[PET-OMat-S (machine-learned potential)] Pb4HfGe5 [I-4]: lowest zone-center optical phonon frequency (negative if imaginary) = 28.63 1/cm
[DFT (PBEsol)] NaAuF4 [I4/mcm], +1% biaxial strain in the (110) plane: energy difference ΔE with respect to the unstrained lattice = 0.614 meV/atom, average in-plane normal stress (+ tensile, − compressive) = 0.674 GPa